{"formula": "AgMg2InSe4", "sg": "Pmn21", "case": "temperature: 300", "xc": "Boltzmann equation in r²SCAN", "directionally averaged lattice thermal conductivity κL at 300 K from the r2SCAN phonon BTE [W m-1 K-1]": 1.78, "lattice thermal conductivity along the least conductive direction at 300 K (BTE, r2SCAN) [W m-1 K-1]": 1.68, "anisotropy factor κ_lat(max)/κ_lat(min) at T = 300 K from the BTE with the r2SCAN meta-GGA": 1.11, "mean phonon Γ/ω (r2SCAN, 300 K) [%]": 2.0, "off-diagonal fraction κOD/κL at 300 K (BTE, r2SCAN) [%]": 5.72}